When vacancy-mediated migration of tantalum in hexagonal B2 Zr1 (P6/mmm, No. 191) (substituting for Zr, as a complex with a vacant Zr site) is calculated with r²SCAN (remark: this method missed its lab check; may not be converged with the cell's size), the diffusion activation energy at constant vacancy concentration is 6.57 eV.
We ran GGA-PBEsol on the band of the rock of CH3 bonded to O (2 modes per cell) at the reacting site after the step O-H* + SiMe3(OMe) → O-SiMe2(OMe)* + CH4 on amorphous SiO2 surface with 4.1 OH groups per nm² (simulation cell of 1.5 nm²) (remark: not checked against measurements; one small patch, and a learned potential made the glass; the product may have lower forms) and found that its IR band intensity per simulation cell (electric field along the surface normal) is 28 km/mol.
We ran r2SCAN with a full core hole on an O atom (neighbours Ga at 1.81 Å (which has 4 O), In at 2.07 Å (4 O), In at 2.42 Å (6 O); 2.03 Å from the defect) at an O vacancy (charge +2; the missing O was bonded to 1 In and 2 Ga; nearest metals Ga at 2.0 Å, In at 2.4 Å, Ga at 3.0 Å, Ga at 3.1 Å and Ga at 3.2 Å) in amorphous In-Ga-Zn oxide (In:Ga:Zn = 1:2:1) (1 eV broadening, energy scale calibrated to ZnO's measured peak) (remark: such values missed their lab check; a learned potential made the glass) and found that its O K-edge XANES onset energy at σ = 0.25 Mb is 531.26 eV, its centre of gravity of the oxygen K-edge X-ray absorption spectrum over 528–548 eV is 538.17 eV, its location of the 1st of 4 maxima in the O K-edge absorption cross-section is 533.0 eV, its O K-edge photoabsorption peak location (no. 2 of 4) is 536.0 eV, its O K-edge absorption peak energy (3rd of 4 peaks) is 538.5 eV and its O K-edge XAS peak position (4th of 4 peaks) is 544.1 eV.
We ran LC-ωPBE-D3(BJ)/SMD//B3LYP-D4 on the aqueous Zr(OH)3-OZr(OH)3 + H3PO4 reaction (Zr–O cleavage, ZrO2 cluster model) (pathway with the entering group first bound to the metal, at 1 M etchant with 3 more explicit waters) (remark: this method missed its lab check; includes the metal's uptake of water; the metal may hold too few waters; forms with a further bridge, which can be much lower, were left out) and found that its G_rel of the 2nd TS (H transfer, 25 °C, reference: reactants at infinite separation) is -112.2 kJ mol⁻¹ and its relative Gibbs energy of TS3 (Zr-O scission, 25 °C, separated reactants = 0) is -84.6 kJ mol⁻¹.
When a Zn atom (neighbours O at 1.86, 1.99, 2.13 and 2.20 Å; nearest metal Ga at 2.91 Å; 2.14 Å from the defect) at an O vacancy (charge +2; the missing O was bonded to 2 Ga and 1 Zn; nearest metals Zn at 2.1 Å, Ga at 2.4 Å, Zn at 2.9 Å, Ga at 2.9 Å and In at 3.1 Å) in a-InGaZnO4 is calculated with HSE06 on r2SCAN geometries (remark: such values missed their lab check; a learned potential made the glass), the ⁶⁷Zn quadrupole coupling constant (C_Q) is -39.9 MHz and the asymmetry parameter of the nuclear quadrupole interaction is 0.67.
When the elementary step CH3CH2OH* → CH2CH2OH* + H* on EtCp-covered Rh(111) (1.9 EtCp nm⁻²) (A = 1.57 nm²) is calculated with harmonic transition-state theory on RPBE//rev-vdW-DF2 (remark: any barrier to entering the layer is left out), the base-10 logarithm of the reaction probability per incident gas molecule at 300 °C, if not blocked by the layer is -11.5.
When the lithium–titanium complex (Li_{Ga}–Ti_{Ga}) in monoclinic Ga2O3 (charge +2, spin 3/2, on the Ga site with 4 O at a mean 1.84 Å and the Ga site with 6 O at a mean 2.00 Å, about Cs symmetry, nucleus: Ga with 4 O at 1.82 to 1.89 Å, 3.54 Å from the atom with the most spin, mean of 2 alike) is calculated with r2SCAN on HSE06 geometries (remark: the ground state is unsure; the isotropic part lacks core polarization; in a test radical the isotropic part was over 25% off the all-electron value), the Fermi contact term for ⁶⁹Ga is -26.6 MHz and the axial hyperfine coupling constant b of ⁶⁹Ga (with A∥ = a + 2b) is 0.45 MHz.
We ran PBEsol on r2SCAN geometries on Sn on Ru's site in amorphous Ru72B28 (mean over sites) (remark: not checked against measurements; a learned potential made the glass; only 1 site gave a value; sites were chosen for an easy hop of the host's atom) and found that its ΔE‡ for the hop into a neighboring Ru vacancy is 0.46 eV.